Simulation summary

Formula & System & Functional & Remark & Vacuum level at the polarization's positive face minus that at its negative face [eV] \\
\hline
slab model of the orthorhombic Pca21 Hf$_{0.5}$Zr$_{0.5}$O$_{2}$ (001) surface (free-standing, 8 cation layers) & (1×2) slab polarized along c, alternating planes of hafnium and zirconium, 1 O²⁻ per 53 Å² cell taken from the negative face and placed on the positive face & PBEsol on r2SCAN+rVV10 geometries & not checked against measurements & -0.47 \\
a free-standing (011) film of 8 cation layers cut from polar orthorhombic (Pca21) ZrO2 & polar axis c, with 3 H2O taken up on each face and 1 × (H⁺ taken off on the positive face and H⁺ added on the negative face) per 38 Å² cell & r2SCAN+rVV10 & not checked against measurements; some molecules are loosely bound and turn easily; sensitive to the arrangement of H & -0.72 \\